Calculated properties

Compound & Space group & System & Method & Remark & Result & measured \\
\hline
Au8Ag & - & (110) film, about 12 Å thick ({100} on the underlying cubic axes) & r²SCAN & - & work function 5.02 eV & - \\
Ca₂Au₂Zn & P4/mbm, tetragonal & (100) surface plane, slab thickness = 11.0 Å & MS0 & doubtful: it includes the strain energy of another functional's geometry & surface energy 0.75 J/m² & - \\
VPt2Pd6 & Fmmm & neutral Pt vacancy, 27-atom cell & BEEF-vdW & - & N(E) within ~0.4 eV of EF 1.020 states/eV per atom & - \\
MgScRhZn & F4̄3m, cubic & - & HSE06 & - & N(E) within ~0.4 eV of EF 0.496 states/eV per atom & - \\
TiPt₃Se₈ & P3̄m1, trigonal & neutral antisite Se on the Pt sublattice (site 2 of 2), 36-atom host supercell & r2SCAN+D3(BJ) & - & mean radial displacement of the defect's first coordination shell (positive outward) 0.129 Å; maximum atomic displacement in the host lattice 0.141 Å & - \\
ScWF₆ & Fm3̄m, cubic & Nb substitutional on W, 1 in every 4 substituted & PBEsol & doubtful: a missing or small moment may come from starting with too little spin, or none & ΔE_sub -3.68 eV & - \\
GaAlSe₃ & - & nanosheet & HSE03 & - & VBM depth below vacuum 6.80 eV & - \\
lithium oxide (Li₂O) & P4₂/mnm, tetragonal & (001) surface plane, slab thickness = 9.2 Å & evGW0@r2SCAN & doubtful & theoretical smallest valence-to-conduction band gap at the same k-point 6.103 eV & - \\
MgCu₂GeTe₄ & I4̄2m, tetragonal & Cd substitutional on Cu, 1 in every 8 substituted & r²SCAN & - & ΔE_sub -0.08 eV & - \\
CsRbSb2S4 & C2 & - & HSE06 & - & formation energy per atom -0.80 eV per atom & - \\
ScAgP2Se6 & - & Bi substituting for Se in a sheet, 1 in 18 & PBEsol & doubtful & work function 4.98 eV & - \\
A15 Mo3Si & Pm-3n & Rh substituting for Si, 1 in 8 & HSE06 & - & N(E) within ~0.4 eV of EF 0.411 states/eV per atom & - \\
Ba3SnN & Pm-3m & neutral Sn interstitial, 40-atom cell, from the pure elements & r²SCAN & - & ΔEf -0.62 eV & - \\
NaCl-type strontium sulfide & - & (001) surface plane, slab thickness = 14.9 Å & AM05 & - & electron affinity χ 1.64 eV & - \\
Pt2NiAl4 & R-3m & (10-10) surface, 3.6 Å film & vdW-DF3-opt2 & - & N(E) within ~0.2 eV of EF 0.606 states/eV per atom & - \\
SrCuAl2 & R-3m & Eu substituting for Sr, 1 in 8 & HSE06 & - & ΔE_sub -0.15 eV & - \\
Zr₅Ru₄Cu & P4/mmm, tetragonal & (110) surface plane, slab thickness = 9.1 Å & HSE06 & - & theoretical electronic band gap 0.00 eV & - \\
T′-La2CuO4 & I4/mmm & Br substituting for O (4-fold site), 12.5% Br & HSE06 & - & N(E) within ~0.4 eV of EF 0.170 states/eV per atom & - \\
Zr₂V₃Ir & R3̄m, rhombohedral & Mn substitutional on vanadium, 1 in every 12 substituted & HSE06 & - & ΔE_sub 2.09 eV & - \\
Fe2TlSnO6 & R3 & Ru substituting for Fe (site 2 of 2), 1 in 8 & r2SCAN+rVV10 & doubtful: it includes the strain energy of another functional's geometry & ΔE_sub 2.13 eV & - \\
SrCo3Ge2 & P6/mmm & Ir substituting for Co, 1 in 18 & rev-vdW-DF2 & - & N(E) within ~0.4 eV of EF 0.895 states/eV per atom & - \\
Ti₂CoNi₂Si₄ & P3m1, trigonal & (112̄0) surface plane, slab thickness = 5.8 Å & BEEF-vdW & - & work function 4.55 eV & - \\
KInH & R3̄m, rhombohedral & neutral missing K atom, vs. pure elements, 24 atoms/cell & LAK & doubtful: it includes the strain energy of another functional's geometry & ΔEf 0.81 eV & - \\
monoclinic arsenic triselenide & P2₁/c, monoclinic & - & LDA & doubtful: it relaxed to a cell whose proportions differ from the given one's by over 8% & theoretical widest gap in the density of states around EF 0.609 eV; theoretical energy separation between the highest filled and lowest empty states 0.609 eV & band gap = 1.8 eV \\